Compound  Case  Method  Remark  Shift of the top interface's electron barrier from the stoichiometric interface's [eV]
Pt(111)/w-AlN(0001)/Pt(111) capacitor in short circuit  8 cation planes thick, fcc Pt strained to fit the film, abrupt single-domain model, with 2/3 N added for each outermost cation at its top interface, polarized toward the top interface  RPBE on r²SCAN+rVV10 geometries  not checked against measurements; an electrode reconstructed; an electrode reconstructed in the reference capacitor  -0.17